[SevenNet-0 (machine-learned potential)] Al2In3AsP4 (Cm): G_VRH = 29.14 GPa, E_VRH = 75.91 GPa, ω_max(Γ) of the simulation cell = 392.9 cm-1, mixing energy relative to In3Al2As5 and In3Al2P5 in the Imm2 structure = 4.435 meV per atom, Poisson's ratio (Voigt–Reuss–Hill average) = 0.302, Vickers hardness predicted by an empirical model = 4.400 GPa
[SevenNet-0 (machine-learned potential)] NbSiC2 (P63mc) (remark: doubtful: it relaxed to a cell whose proportions differ from the given one's by over 8%): G_VRH = 58.61 GPa, E_VRH = 159.1 GPa, C11 = 288.0 GPa, C12 = 142.8 GPa, C13 = 159.0 GPa, C33 = 200.6 GPa